Simulation summary

HISS gives a near-interface Ge dangling bond backed by three Ge, GeO₂ on Ge(001) (0.9 Å into the Ge from interface 1, total charge 0, reaction: Ge• + H2O → Ge-OH + H) (remark: one path at one site in one model; the bonds that change differ from those named; the released atom ends up bonded, not free; an end point may not be fully relaxed; may include a change elsewhere in the stack; more than one step, with one saddle converged; the path dips below its end; not checked against measurements) a reverse barrier of 0.52 eV.
HISS gives a threefold-coordinated Ga atom with one dangling bond and three N neighbours, near the interface between SiO₂ and the polar faces of Al₀.₂₅Ga₀.₇₅N (0.6 Å into the Al0.25Ga0.75N from interface 1, the metal face, (0001), of Al0.25Ga0.75N against SiO2, total charge 0, reaction: among the atoms of Ga-H + HCl, a step that breaks Ga-O, Ga-H and Cl-H and forms Al-Cl and H-H) (remark: one path at one site in one model; a more direct path may be much lower; an end point may not be fully relaxed; may include a change elsewhere in the stack; more than one step, with one saddle converged; the path dips below its end; not checked against measurements) a reverse barrier of 1.53 eV.
r2SCAN+rVV10 gives the etch step (*O)3SiBr + HF(g) + H2O(g) → (*O)3SiF + HBr(g) + H2O(g) (HF replacing Br, with H2O as the proton's relay) on α-cristobalite SiO2(101) with 4.9 single silanols per nm² (1.63 nm² cell) (remark: this method missed its lab check on barriers; a higher saddle may lie on the way; a lower path may exist; the saddle covers only part of the step) a reverse barrier (from the adsorbed products) of 1.39 eV.
HSE gives the SiO₂/Si(001) interface with a Si dangling bond backed by two Si and one O (model 3) (0.7 Å into the Si from interface 2, total charge -1, reaction: Si-H + H in a bond of the channel → bare Si + H2) (remark: one path at one site in one model; the bonds that change differ from those named; the climb out of an intermediate well exceeds this barrier; more than one step, with one saddle converged; the products have a lower arrangement; this method missed its lab check) a reverse barrier of 0.19 eV.
HISS gives a hollow-site C adatom dangling bond backed by three Si near the SiO₂/4H-SiC interface on the polar faces (model 3) (0.5 Å into the amorphous SiO2 from interface 1, the Si face, (0001), of 4H-SiC against SiO2, total charge 0, reaction: C• + H2 → C-H + H) (remark: one path at one site in one model; the products have a lower arrangement; the same calculation in HSE06 missed its lab check) a reverse barrier of 0.53 eV.
HSE06-D3(BJ)//r2SCAN+rVV10 gives the etch step *Ga + *AsH2 + HF(g) → *Ga-F + AsH3(g) (HF turning AsH2 into AsH3, with its F going to Ga; once the site has reacted with 2 HF) on clean In₀.₅Ga₀.₅As(110) (1.46 nm² cell) (remark: not checked against measurements; a higher saddle may lie on the way; the alloy is an ordered stand-in; the saddle covers only a later part of the step; the saddle covers only part of the step) a reverse barrier (from the adsorbed products) of 0.10 eV.
r2SCAN+rVV10 gives near-interface oxygen vacancy in a-Al₂O₃/a-SiO₂ (0.9 Å into the amorphous SiO2 from interface 1, total charge 0, reaction: Si-Si + H2O → Si-OH + H-Si) (remark: one path at one site in one model; an end point may not be fully relaxed; more than one step, with one saddle converged; the path dips below its end; the products have a lower arrangement; not checked against measurements) a reverse barrier of 1.22 eV.
rev-vdW-DF2//r2SCAN+rVV10 gives the etch step (*Ge)GeCl3 → *GeCl + GeCl2(g) (GeCl2 leaving; once the site has reacted with 2 HCl) on Si₀.₅Ge₀.₅(100)-2×1 with one Cl saturating the dangling bond of each dimer atom (at the Ge that starts bonded to Cl at 2.15, Cl at 2.15, Cl at 2.16 and Ge at 2.49 Å, whose 2.15 Å bond breaks, whose 2.49 Å bond breaks, 1.22 nm² cell) (remark: r2SCAN+rVV10 missed its lab check on barriers; includes the strain of a crowded layer; may include the relief of strain in an etched pit; one random arrangement of the alloy) a reverse barrier (from the adsorbed products) of 0.78 eV.